Within rev-vdW-DF2, Hf(cyclo[CCHCHCHCH])Cl adsorbed on Hf/N-terminated HfN(100) is found to have an intra-adsorbate Hf–Cl bond length of 2.47 angstrom.